[r2SCAN] a-InGaZnO4, O atom (bonded to 1 In and 2 Ga; 3.00 Å from the defect) at interstitial H (charge -1; as a hydroxyl; nearest metals Ga at 2.5 Å, Zn at 2.7 Å, In at 3.0 Å, In at 3.2 Å and Zn at 3.6 Å) (remark: such values missed their lab check; a learned potential made the glass; metals trap two of the electrons, and in HSE06 such forms are almost never as stable as charge +1; includes a lasting rearrangement of the glass): ¹⁷O QCC (C_Q) = 5.52 MHz, quadrupolar asymmetry parameter ηQ = 0.33